r²SCAN gives Si-on-Al substitutional defect near the amorphous Al2O3/amorphous SiO2 heterointerface (1.7 Å into the amorphous Al2O3 from interface 2, at a site bonded to 4 O) (remark: one site in one model; shallow levels aren't counted; includes a wider rearrangement of the stack) an equilibrium charge state for EF = E_VBM of a-Al2O3 of 1 e and a most stable charge state when EF lies at the CBM of a-Al2O3 of -1 e.